trigonal diiron silicide [P$\bar{3}$m1], point defect Cr$_\text{Si}$, sublattice concentration 1/12
functional: PBEsol+DMFT
largest lasting magnetic moment of any d shell in the paramagnetic regime: 2.294 μB
highest instantaneous on-site magnetic moment of the d electrons: 2.571 μB

monoclinic cobalt pyrovanadate(110) [C2/m], thickness t = 9.8 Å
functional: PBEsol+DMFT
largest lasting magnetic moment of any d shell in the paramagnetic regime: 2.919 μB
highest instantaneous on-site magnetic moment of the d electrons: 2.941 μB

hexagonal Y$_{2}$Co$_{12}$P$_{7}$ [P$\bar{6}$], point defect S$_\text{P}$ (site 1 of 3), sublattice concentration 1/14
functional: PBEsol+DMFT
largest lasting magnetic moment of any d shell in the paramagnetic regime: 0.415 μB
highest instantaneous on-site magnetic moment of the d electrons: 1.459 μB

cubic Mn$_{2}$FeSn(110) [F$\bar{4}$3m], thickness t = 6.3 Å
functional: PBEsol+DMFT
largest lasting magnetic moment of any d shell in the paramagnetic regime: 3.731 μB
highest instantaneous on-site magnetic moment of the d electrons: 3.842 μB

tetragonal W$_{2}$CrPdN [P4/mmm]
functional: PBEsol+DMFT
largest lasting magnetic moment of any d shell in the paramagnetic regime: 0.767 μB
highest instantaneous on-site magnetic moment of the d electrons: 2.143 μB
QP mass enhancement: 1.403

CrIr5RhPd [P4/mmm]
functional: PBEsol+DMFT
largest lasting magnetic moment of any d shell in the paramagnetic regime: 0.778 μB
highest instantaneous on-site magnetic moment of the d electrons: 2.193 μB
QP mass enhancement: 1.224

CuAu-type NiPt, point defect As$_\text{Ni}$, 12.5% As doping
functional: PBEsol+DMFT
largest lasting magnetic moment of any d shell in the paramagnetic regime: 0.365 μB
highest instantaneous on-site magnetic moment of the d electrons: 1.058 μB

rhombohedral InCrO$_{2}$ [R$\bar{3}$m]
functional: PBEsol+DMFT
largest lasting magnetic moment of any d shell in the paramagnetic regime: 2.923 μB
highest instantaneous on-site magnetic moment of the d electrons: 3.067 μB

tetragonal HfNbMn$_{2}$ [P4/mmm]
functional: PBEsol+DMFT
largest lasting magnetic moment of any d shell in the paramagnetic regime: 0.334 μB
highest instantaneous on-site magnetic moment of the d electrons: 1.895 μB

trigonal Sc$_{2}$ZrCo$_{3}$ [P$\bar{3}$m1]
functional: PBEsol+DMFT
largest lasting magnetic moment of any d shell in the paramagnetic regime: 0.404 μB
highest instantaneous on-site magnetic moment of the d electrons: 1.465 μB

monoclinic Cr$_{4}$Fe [C2/m]
functional: PBEsol+DMFT
largest lasting magnetic moment of any d shell in the paramagnetic regime: 1.057 μB
highest instantaneous on-site magnetic moment of the d electrons: 2.023 μB
QP mass enhancement: 1.849

InNiSb [F-43m], neutral Sb vacancy, 24-atom cell
functional: PBEsol+DMFT
largest lasting magnetic moment of any d shell in the paramagnetic regime: 0.060 μB
highest instantaneous on-site magnetic moment of the d electrons: 0.960 μB

cubic La$_{2}$IrPd(110) [Fm$\bar{3}$m], thickness t = 7.6 Å
functional: PBEsol+DMFT
largest lasting magnetic moment of any d shell in the paramagnetic regime: 0.011 μB
highest instantaneous on-site magnetic moment of the d electrons: 0.747 μB
QP mass enhancement: 1.001

tetragonal ZrMoO$_{4}$(110) [I4$_{1}$/amd], thickness t = 7.0 Å
functional: PBEsol+DMFT
largest lasting magnetic moment of any d shell in the paramagnetic regime: 1.834 μB
highest instantaneous on-site magnetic moment of the d electrons: 2.172 μB

L12 Fe$_{3}$Ga [Pm$\bar{3}$m]
functional: PBEsol+DMFT
largest lasting magnetic moment of any d shell in the paramagnetic regime: 1.655 μB
highest instantaneous on-site magnetic moment of the d electrons: 2.258 μB

tetragonal SrCuNiP$_{2}$ [I$\bar{4}$m2], point defect Co$_\text{Ni}$, sublattice concentration 1/5
functional: PBEsol+DMFT
largest lasting magnetic moment of any d shell in the paramagnetic regime: 0.393 μB
highest instantaneous on-site magnetic moment of the d electrons: 1.414 μB